## CH3C overlayer on the Al/Cu-terminated θ-CuAl2(101) surface, simulation cell of 1.41 nm² in the surface plane
RPBE//rev-vdW-DF2 results
remark: not checked against measurements; the surface itself rearranges
average formation energy per adsorbed species at 2.8 per square nanometre, relative to CH4 and H2 in the gas phase: 3.03 eV
average formation energy per adsorbed species at 4.3 per square nanometre, relative to CH4 and H2 in the gas phase: 3.03 eV
average formation energy per adsorbed species at 5.7 per square nanometre, relative to CH4 and H2 in the gas phase: 3.03 eV
average formation energy per adsorbed species at 8.5 per square nanometre, relative to CH4 and H2 in the gas phase: 3.30 eV
average formation energy per adsorbed species at 9.9 per square nanometre, relative to CH4 and H2 in the gas phase: 3.47 eV

## amorphous phase of Zr2Al2O7, reaction Al-O + H2 → Al-H + H-O of one molecule with one Al-O bond, no molecule present, typical Al–O site, d = 1.73 Å, attacked Al coordinated by 4 O, leaving O by 2 Al and 1 Zr making 117° and 130° with the bond
r2SCAN+rVV10 results
remark: a learned potential made the glass
Bader charge on Al at the site of attack: 2.48 e
Bader charge on the leaving O atom: -1.54 e